{"compound": "polar orthorhombic (Pca21) Hf0.5Zr0.5O2 with Sn on 6.25% of the cation sites", "system": "(111) film at +2% biaxial strain, one quasi-random Hf15Zr15Sn2O64 cell", "method": "r2SCAN+rVV10", "ECN(Sn)": 6.0, "mean Sn bond length [Å]": 2.093, "ECN(Hf)": 6.6, "mean Hf bond length [Å]": 2.137, "ECN(Zr)": 6.6, "mean Zr bond length [Å]": 2.152}